DFT results

| Compound | Space group | System | Theory | Result |
|---|---|---|---|---|
| Sc2GaAl3N6 | C2/m | C2/m order with 57% unlike pairs | PBE | unit cell dimension a 9.503 angstrom; b 4.329 angstrom; cell parameter along the c axis 6.033 angstrom; ρ_calc 4.561 g/cm^3; mean NN distance 2.101 angstrom |
| monoclinic InGaAlAs3 | Cm | ε_[001] = -0.5%, uniaxial | PBEsol | unit cell dimension a 13.62 angstrom; b 4.111 angstrom; cell parameter along the c axis 5.780 angstrom; ρ_calc 4.945 g/cm^3; mean NN distance 2.478 angstrom; minimum first-shell distance around As 2.448 angstrom |
| rhombohedral MgZnSn2O6 | R3 | - | PBE | unit cell dimension a 5.350 angstrom; cell parameter along the c axis 14.30 angstrom; ρ_calc 5.943 g/cm^3; mean NN distance 2.060 angstrom; minimum first-shell distance around Zn 2.057 angstrom; maximum first-shell Zn–neighbour separation r_max 2.057 angstrom |
| tetragonal LaBiAl2O6 | P42/mcm | at 16 gigapascals | PBEsol | unit cell dimension a 5.186 angstrom; cell parameter along the c axis 7.444 angstrom; ρ_calc 8.258 g/cm^3; mean NN distance 1.971 angstrom; minimum first-shell distance around La 2.443 angstrom; maximum first-shell La–neighbour separation r_max 2.795 angstrom |